Calculated properties

DFT-PBE predicts that trigonal NiCoS₂ (nickel cobalt sulfide) [No. 164] has a theoretical band gap Eg of 0.0 eV.